the reaction NH3* + Cl* → NH2* + HCl* on Mo(110) precovered with 8.9 Cl per nm², 1.12 nm² cell / rev-vdW-DF2 (remark: this method missed its lab check on clean surfaces' barriers; the layer rearranges into a higher form than its reference, and a lower one may exist; the barrier may be too high, as the path starts above the reactants' lowest state) / barrier height from the separately adsorbed reactants 1.13 eV
the reaction CH3NC(CH3)NCH* + O* → CH3NC(CH3)NC* + OH* on Ir(111) / RPBE//rev-vdW-DF2 / barrier height from the separately adsorbed reactants 1.38 eV
elementary step CHCHCH* + O* → CHCHC* + OH* on Rh(211) / r2SCAN+rVV10//rev-vdW-DF2 (remark: the same calculation in rev-vdW-DF2 missed its lab check; the slab's lower magnetic state isn't used) / barrier height from the separately adsorbed reactants 1.16 eV
reaction Mo((CH3)3CN)2(N(CH3)2)2(NH)* + H* → Mo((CH3)3CN)2(N(CH3)2)(NH)* + HN(CH3)2* on Mo/N-terminated β-Mo2N(001) / optB88-vdW//rev-vdW-DF2 (remark: the same calculation in rev-vdW-DF2 missed its lab check) / barrier height from the separately adsorbed reactants 1.64 eV
Al-to-Ti transfer of CH₃CH(CH₂)CH₃ on Al-terminated Al₃Ti(110) (Al(CH₃CH(CH₂)CH₃)3Cl* + TiCl₃* → Al(CH₃CH(CH₂)CH₃)2Cl* + Ti(CH₃CH(CH₂)CH₃)Cl₃*) / r2SCAN+rVV10//rev-vdW-DF2 (remark: the same calculation in rev-vdW-DF2 missed its lab check; may include the slab's own magnetism; only an estimate, as no saddle converged) / barrier height from the separately adsorbed reactants 0.76 eV
reaction NbCp2* + H* → Nb(Cp)* + CpH* on Si-terminated NbSi2(10-12) / rev-vdW-DF2 (remark: this method missed its lab check; a lower path, on which other bonds change too, may exist; the barrier may be far too high, as the path may not begin at the reactant's lowest pose; only an estimate, as no saddle converged) / barrier height from the separately adsorbed reactants 1.45 eV
the reaction TiCl2* + H* → TiCl* + HCl* on Si-terminated C54-TiSi2(111) / optB88-vdW//rev-vdW-DF2 (remark: the same calculation in rev-vdW-DF2 missed its lab check) / barrier height from the separately adsorbed reactants 1.48 eV
W(110) surface reaction step Al(CH₃)₃Cl(s) + WCl₅(s) → Al(CH₃)₂Cl(s) + W(CH₃)Cl₅(s), with (s) denoting an adsorbed surface species / RPBE//rev-vdW-DF2 (remark: a bond is so stretched that an adsorbate may be little more than its pieces; the path may not begin at the reactant's pose; only an estimate, as no saddle converged; the top lies below the separated reactants or products) / barrier height from the separately adsorbed reactants 1.95 eV
reaction Ru(cymene)(chd)* + O* → Ru(cymene)* + cyclo[CH(O)CH2CH2CHCHCH]* on Ru(10-15), chd: 1,3-cyclohexadiene, cymene: p-cymene / r2SCAN+rVV10//rev-vdW-DF2 (remark: the same calculation in rev-vdW-DF2 missed its lab check; the barrier may be far too high, as the path may not begin at the reactant's lowest pose) / barrier height from the separately adsorbed reactants 3.20 eV
elementary step MoOCl₄* + H* → MoOCl₃* + HCl* on hexagonal MoSi₂(101̄1) with Si termination / RPBE//rev-vdW-DF2 (remark: only an estimate, as no saddle converged) / barrier height from the separately adsorbed reactants 1.50 eV
the reaction AlH3Cl* + Cu* → AlH2Cl* + CuH* on Al-terminated θ-CuAl2(001) / RPBE//rev-vdW-DF2 (remark: the surface itself rearranges; the saddle has no imaginary mode on a rigid slab) / barrier height from the separately adsorbed reactants 0.08 eV
the reaction AlH(CH3)2* + RhCl(CO)2* → AlH(CH3)2Cl* + Rh(CO)2* on Al/Rh-terminated RhAl(110) / optB88-vdW//rev-vdW-DF2 (remark: the same calculation in rev-vdW-DF2 missed its lab check; a bond is so stretched that an adsorbate may be little more than its pieces; the barrier may be far too high, as the path may not begin at the reactant's lowest pose) / barrier height from the separately adsorbed reactants 0.30 eV
elementary step CHCHCHCHCHO* + O* → CHCHCCHCHO* + OH* on Cu(111) / r2SCAN+rVV10//rev-vdW-DF2 (remark: the same calculation in rev-vdW-DF2 missed its lab check) / barrier height from the separately adsorbed reactants 0.89 eV
elementary step HF* + O* → OH* + F* on tetragonal WSi₂(112) with Si termination / rev-vdW-DF2 (remark: this method missed its lab check; the surface itself rearranges; a lower minimum lies just before the saddle; the saddle is mainly another motion than the bond's breaking; the top lies below the separated reactants or products) / barrier height from the separately adsorbed reactants -0.21 eV
elementary step Cp2ScCl_ads + Al(CH₃)₃_ads → Cp2Sc_ads + Al(CH₃)₃Cl_ads on the Al/Sc-terminated (111) facet of Al₃Sc / r2SCAN+rVV10//rev-vdW-DF2 (remark: the same calculation in rev-vdW-DF2 missed its lab check; a lower path, on which other bonds change too, may exist; only an estimate, as no saddle converged) / barrier height from the separately adsorbed reactants 0.69 eV
SiN(CH₃)₂(ads) + H(ads) → HN(CH₃)₂(ads) + Si(ads) on Si-terminated Mo₃Si(110) / r2SCAN+rVV10//rev-vdW-DF2 (remark: the same calculation in rev-vdW-DF2 missed its lab check) / barrier height from the separately adsorbed reactants 1.29 eV